Simulation summary

Formula  Symmetry  System  Method  Result
V6CoSe2  P-62m  -  hybrid DFT (HSE06)  calculated electronic band gap 0.00 eV
HgRhNiIn  F-43m  -  MACE-MPA-0 (machine-learned potential)  Hill-averaged shear modulus GH 26.46 GPa; aggregate Young's modulus Y (VRH) 74.36 GPa; C11 138.2 GPa; C12 126.8 GPa; C44 63.53 GPa; Poisson's ratio (Voigt–Reuss–Hill average) 0.405
W3VSi2C6  P3m1  -  mBEEF  DOS within ~0.4 eV of EF 0.476 states/eV per atom
SnGe4C  I-4m2  at 2 GPa  WC  DOS within ~0.2 eV of EF 0.248 states/eV per atom